According to HSE06, In₂Al₂PSb₃(010) [Cm] (thickness t = 6.6 Å) has a CBM depth below vacuum of 4.53 eV.
At the TM level, the (110) face of silver oxide (Ag₂O₃) [Fdd2] (thickness t = 16.2 Å) shows a CBM depth below vacuum of 5.99 eV.